Simulation summary

compound; system; method; remark; surface stress along the cell's 7.19 Å edge (positive if tensile) [N/m]; surface stress perpendicular to the cell's 7.19 Å edge (positive if tensile) [N/m]; magnitude of the shear surface stress along the cell's 7.19 Å edge [N/m]
slab model of the tetragonal ZrO2 (101) surface (P42/nmc, free-standing, 5 cation layers); hkl in the 3.6 × 3.6 × 5.2 Å cell setting, 1×2 surface supercell, pristine surfaces; r²SCAN+rVV10; not checked against measurements; 3.27; 4.64; 0.01